With SevenNet-l3i5 (machine-learned potential), we obtain for AsInO₃ (space group #62) an average volume per atom of 12.9 Å^3/atom.
Calculations on Sr₂Ni₃ZnGe₄ (space group #115) with SevenNet-l3i5 (machine-learned potential) (remark: without LO-TO splitting) yield a highest phonon wavenumber at q = 0 (without LO–TO splitting) of 217 cm^-1.